Calculated properties

## Ta$_{2}$WO$_{8}$ (Cm, no. 8), (001) plane strained biaxially by +2.25%
DFT-PBEsol results
remark: doubtful
minimum first-shell distance around W: 1.783 Å
maximum first-shell W–neighbour separation r$_{max}$: 2.070 Å